Computed values

At the r2SCAN level, an O atom (bonded to 2 In and 1 Ga; 3.30 Å from the defect) at interstitial H (charge +1; as a hydroxyl; nearest metals Zn at 2.5 Å, In at 2.8 Å, In at 2.8 Å, Ga at 3.0 Å and In at 3.1 Å) in InGaZnO4 quenched into the amorphous state at 270 K ps⁻¹ (remark: not checked against measurements; a learned potential made the glass; without the cell's charged background, about 0.2 eV higher per unit of positive charge; with the core hole its sign may differ) shows an initial-state O 1s core-level binding energy shift relative to the O average in the defect-free film of -0.01 eV and a ΔEB(O 1s, initial state) with respect to the same site in the defect-free cell of 0.16 eV.